Computed values

With harmonic transition-state theory on rev-vdW-DF2, we obtain for the reaction Si(CH3)2(OC(CF3)(CHC(CF3)(O)))* → hfac* + Si(CH3)2* on Cu(111) (hfac: hexafluoroacetylacetonate) (remark: this method missed its lab check on barriers) a log10 of the forward rate constant in s⁻¹ (200 °C) of 8.5, a log10 of the forward rate constant in s⁻¹ (300 °C) of 9.6, a log10 of the forward rate constant in s⁻¹ (400 °C) of 10.3 and a log10 of the backward rate constant in s⁻¹ (300 °C, per site at unit coverages) of 12.8. With harmonic transition-state theory on r2SCAN+rVV10//rev-vdW-DF2, we obtain for Ir(CH2CHCH2)3* → Ir(CH2CHCH2)2(CH2CCH2)* + H* on Ir(111) precovered with 5.0 O/nm² (periodic surface cell of 1.61 square nanometres) (remark: the same calculation in rev-vdW-DF2 missed its lab check on clean surfaces' barriers; may be too fast, as any rise to the separated fragments isn't counted) a log10 of the forward rate constant in s⁻¹ (200 °C) of 9.7, a log10 of the forward rate constant in s⁻¹ (300 °C) of 10.4 and a log10 of the forward rate constant in s⁻¹ (400 °C) of 10.8. Calculations on the reaction TiCpCl3* + SiI3* → TiCpCl2* + SiClI3* on Si/Ti-terminated C54-TiSi2(131) (axes a < b < c) with harmonic transition-state theory on r2SCAN+rVV10//rev-vdW-DF2 (remark: the same calculation in rev-vdW-DF2 missed its lab check on barriers; only an estimate, as no saddle converged; a reactant or product has no intact minimum) yield a log10 of the forward rate constant in s⁻¹ (200 °C, per site at unit coverages) of -7.6, a log10 of the forward rate constant in s⁻¹ (300 °C, per site at unit coverages) of -4.1 and a log10 of the forward rate constant in s⁻¹ (400 °C, per site at unit coverages) of -1.7. With harmonic transition-state theory on rev-vdW-DF2, we obtain for the reaction Pt(MeCp)(CH3)3* → Pt(cyclo[C(CH2)CHCHCHCH])(CH3)3* + H* on Pt(111) (remark: this method missed its lab check on barriers) a log10 of the forward rate constant in s⁻¹ (200 °C) of 5.7, a log10 of the forward rate constant in s⁻¹ (300 °C) of 7.0, a log10 of the forward rate constant in s⁻¹ (400 °C) of 8.0 and a log10 of the reaction probability per collision from the gas (300 °C) of 0.0. With harmonic transition-state theory on RPBE//rev-vdW-DF2, we obtain for the reaction MoO2Cl2* → MoO2Cl* + Cl* on Si-terminated Mo3Si(110) precovered with 7.4 CH3 per nm² (1.35 nm² cell) (remark: the surface itself rearranges; the layer rearranges into a higher form than its reference, and a lower one may exist; the layer has a lower arrangement that the search missed; the saddle has no imaginary mode on a rigid slab; may be too fast, as any rise to the separated fragments isn't counted; the reactant is unbound in this method, so this means little) a log10 of the forward rate constant in s⁻¹ (200 °C) of 4.5, a log10 of the forward rate constant in s⁻¹ (300 °C) of 5.9 and a log10 of the forward rate constant in s⁻¹ (400 °C) of 6.9. Calculations on the dissociation of adsorbed CCO into adsorbed C2 and O on Rh(100) with harmonic transition-state theory on r2SCAN+rVV10//rev-vdW-DF2 (remark: the same calculation in rev-vdW-DF2 missed its lab check on barriers) yield a log10 of the forward rate constant in s⁻¹ (200 °C) of -14.1, a log10 of the forward rate constant in s⁻¹ (300 °C) of -9.6, a log10 of the forward rate constant in s⁻¹ (400 °C) of -6.4 and a log10 of the backward rate constant in s⁻¹ (300 °C, per site at unit coverages) of -2.9. With harmonic transition-state theory on RPBE//rev-vdW-DF2, we obtain for the reaction Sc(MeCp)3* + H* → Sc(MeCp)2* + MeCpH* on Sc/Si-terminated ScSi(010) (axes c < a < b) (MeCpH: 1-methylcyclopentadiene) (remark: an adsorbed state has a lower form, perhaps behind a barrier; the saddle is only one stage's, and another may be higher; DFT didn't follow the whole path) a log10 of the forward rate constant in s⁻¹ (200 °C, per site at unit coverages) of 1.0, a log10 of the forward rate constant in s⁻¹ (300 °C, per site at unit coverages) of 3.1 and a log10 of the forward rate constant in s⁻¹ (400 °C, per site at unit coverages) of 4.6. Calculations on the surface reaction SiH2I2_ad → SiHI2_ad + H_ad on Si-terminated TaSi2(10-12) in the presence of 6.5 coadsorbed I per nm² (periodic surface cell of 1.53 square nanometres) with harmonic transition-state theory on optB88-vdW//rev-vdW-DF2 (remark: the same calculation in rev-vdW-DF2 missed its lab check on clean surfaces' barriers; the surface itself rearranges; an adsorbed state may be short-lived; it may split as it lands; the barrier may be far too high, as the path may not begin at the reactant's lowest pose; the search may have missed a lower arrangement of the layer; a lower path, on which other bonds change too, may exist) yield a log10 of the forward rate constant in s⁻¹ (200 °C) of -11.5, a log10 of the forward rate constant in s⁻¹ (300 °C) of -7.3 and a log10 of the forward rate constant in s⁻¹ (400 °C) of -4.4. With harmonic transition-state theory on r2SCAN+rVV10//rev-vdW-DF2, we obtain for the reaction SiH2I2* → SiHI2* + H* on Si-terminated PtSi(011) (axes b < a < c) precovered with 3.8 CH2CHCH2 per nm² (1.58 nm² cell) (remark: the same calculation in rev-vdW-DF2 missed its lab check on clean surfaces' barriers; the barrier may be too high, as the path starts above the reactants' lowest state; the layer rearranges into a higher form than its reference, and a lower one may exist) a log10 of the forward rate constant in s⁻¹ (200 °C) of 1.5, a log10 of the forward rate constant in s⁻¹ (300 °C) of 3.5, a log10 of the forward rate constant in s⁻¹ (400 °C) of 4.8, a log10 of the backward rate constant in s⁻¹ (300 °C, per site at unit coverages) of -1.4 and a log10 of the reaction probability per collision from the gas (300 °C, if the layer doesn't block it) of -8.6. Calculations on the dissociation of adsorbed CH3CH(CH3)OH into adsorbed CH3C(CH3)OH and H on Mo(110) with 2.3 preadsorbed Cp ligands per nm² (periodic surface cell of 1.75 square nanometres) with harmonic transition-state theory on optB88-vdW//rev-vdW-DF2 (remark: the same calculation in rev-vdW-DF2 missed its lab check on clean surfaces' barriers; may be too fast, as any rise to the separated fragments isn't counted) yield a log10 of the forward rate constant in s⁻¹ (200 °C) of 3.6, a log10 of the forward rate constant in s⁻¹ (300 °C) of 5.2 and a log10 of the forward rate constant in s⁻¹ (400 °C) of 6.3. Calculations on the reaction NH3* + I* → NH2* + HI* on the W(110) surface with harmonic transition-state theory on r2SCAN+rVV10//rev-vdW-DF2 (remark: the same calculation in rev-vdW-DF2 missed its lab check on barriers; a lower path, on which other bonds change too, may exist) yield a log10 of the forward rate constant in s⁻¹ (200 °C, per site at unit coverages) of -9.9, a log10 of the forward rate constant in s⁻¹ (300 °C, per site at unit coverages) of -6.0, a log10 of the forward rate constant in s⁻¹ (400 °C, per site at unit coverages) of -3.2 and a log10 of the backward rate constant in s⁻¹ (300 °C, per site at unit coverages) of 7.8. With harmonic transition-state theory on rev-vdW-DF2, we obtain for the reaction CH3CH(CH3)OH* → CH3C(CH3)OH* + H* on Ru(0001) precovered with 5.9 Cl per nm² (1.02 nm² cell) (remark: this method missed its lab check on clean surfaces' barriers; the barrier may be too high, as the path starts above the reactants' lowest state; the barrier may be too low, as DFT didn't follow the whole path; may be too fast, as any rise to the separated fragments isn't counted) a log10 of the forward rate constant in s⁻¹ (200 °C) of 0.0, a log10 of the forward rate constant in s⁻¹ (300 °C) of 2.4, a log10 of the forward rate constant in s⁻¹ (400 °C) of 4.1 and a log10 of the reaction probability per collision from the gas (300 °C, if the layer doesn't block it) of -6.5. Calculations on the reaction Al(N(CH3)2)* → Al* + N(CH3)2* on Al-terminated NiAl(100) with harmonic transition-state theory on rev-vdW-DF2 (remark: this method missed its lab check on barriers) yield a log10 of the forward rate constant in s⁻¹ (200 °C) of 5.4, a log10 of the forward rate constant in s⁻¹ (300 °C) of 6.8, a log10 of the forward rate constant in s⁻¹ (400 °C) of 7.8 and a log10 of the backward rate constant in s⁻¹ (300 °C, per site at unit coverages) of 2.9. With harmonic transition-state theory on r2SCAN+rVV10//rev-vdW-DF2, we obtain for the reaction TiF4* → TiF3* + F* on Al-terminated Al3Ti(110) precovered with 15.0 F per nm² (periodic surface cell of 1.4 square nanometres) (remark: the same calculation in rev-vdW-DF2 missed its lab check on clean surfaces' barriers; the surface itself rearranges; an adsorbed state may be short-lived; the layer has a lower arrangement that the search missed; the layer rearranges into a higher form than its reference, and a lower one may exist; may include a further rebuilding of the surface; a lower path, on which other bonds change too, may exist; only an estimate, as no saddle converged; may be too fast, as any rise to the separated fragments isn't counted) a log10 of the forward rate constant in s⁻¹ (200 °C) of -15.9, a log10 of the forward rate constant in s⁻¹ (300 °C) of -11.1 and a log10 of the forward rate constant in s⁻¹ (400 °C) of -7.7. With harmonic transition-state theory on r2SCAN+rVV10//rev-vdW-DF2, we obtain for the elementary step SiHCl3* → SiHCl2* + Cl* on the Co/Si-terminated CoSi(100) surface precovered by 3.2 Me-amd nm⁻² (1.56 nm² cell, Me-amd: N,N'-dimethylacetamidinate) (remark: the same calculation in rev-vdW-DF2 missed its lab check on clean surfaces' barriers; the layer has a lower arrangement that the search missed; the barrier may be too low, as DFT didn't follow the whole path; the slab's lower magnetic state isn't used) a log10 of the forward rate constant in s⁻¹ (200 °C) of 5.9, a log10 of the forward rate constant in s⁻¹ (300 °C) of 7.2, a log10 of the forward rate constant in s⁻¹ (400 °C) of 8.1 and a log10 of the reaction probability per collision from the gas (300 °C, if the layer doesn't block it) of -3.9. Calculations on Si2H6* + Cl* → SiH3SiH2* + HCl* on Si-terminated NiSi2(111) with a Cl precoverage of 8.7 per nm² (periodic surface cell of 1.15 square nanometres) with harmonic transition-state theory on rev-vdW-DF2 (remark: this method missed its lab check on clean surfaces' barriers; the surface itself rearranges; the layer rearranges into a higher form than its reference, and a lower one may exist; the barrier may be too high, as the path starts above the reactants' lowest state; a lower path, on which other bonds change too, may exist) yield a log10 of the forward rate constant in s⁻¹ (200 °C, per site at unit coverages) of -16.3, a log10 of the forward rate constant in s⁻¹ (300 °C, per site at unit coverages) of -11.6, a log10 of the forward rate constant in s⁻¹ (400 °C, per site at unit coverages) of -8.3 and a log10 of the backward rate constant in s⁻¹ (300 °C, per site at unit coverages) of -6.3.